DFT results

Formula & Space group & Case & Method & Remark & Calculated band gap [eV] & measured \\
\hline
WSeTe & P-6m2 & - & r2SCAN & - & 0.76 & - \\
Hf$_{2}$ZrTiS$_{8}$ & - & sheet & LAK & - & 1.14 & - \\
ordered PdGe$_{0.5}$Si$_{0.5}$ & P4/mmm & P = 8 GPa & BLYP & - & 0.00 & - \\
2H-WSe2 & P63/mmc & - & LAK & - & 1.06 & band gap = 1.2 eV (n-type) \\
TiMoTe$_{4}$ & C2/m & uniaxial strain ε = -1% along [010] & rev-vdW-DF2 & - & 0.00 & - \\
W$_{2}$Nb & I4/mmm & - & PBEsol & - & 0.00 & - \\
W2MoS9 & Cmmm & at 1 GPa & r2SCAN & - & 0.00 & - \\
ordered InP$_{0.75}$As$_{0.25}$ & Amm2 & - & PBE+D3 & doubtful: the gap is so narrow that the bands may be crossed or inverted & 0.13 & - \\
InGaAlP$_{3}$ & P3m1 & - & PBE & - & 1.01 & - \\
Ge$_{5}$SiP$_{6}$ & - & sheet & PBE & - & 1.67 & - \\
SnSi3Ge4 & P-43m & - & HSEsol & - & 0.78 & - \\
TiSnS4 & P3m1 & +2% biaxial strain in the (0001) plane, other dimensions held & SCAN & - & 0.64 & - \\
Zr$_{2}$WSiO$_{8}$ & R3m & uniaxial strain ε = +1.5% along [0001] & WC & - & 0.00 & - \\
beta-yttrium pyrosilicate & C2/m & uniaxial strain ε = +2% along [001] & HSE06@PBE & - & 6.70 & - \\
wurtzite LiF & P63mc & -2% biaxial strain in the (0001) plane & PBE0@PBE & - & 10.83 & unstrained LiF (Fm-3m): band gap = 14.2 eV (bulk) \\
Mg2Zn3O5 & Imm2 & -1% biaxial strain in the (010) plane & PBE & - & 1.59 & Zn0.6Mg0.4O (alloy, wurtzite, P63mc): optical gap = 4.35 eV (film, 298 K, approximate, excitonic absorption edge, barrier layers, optical transmittance) \\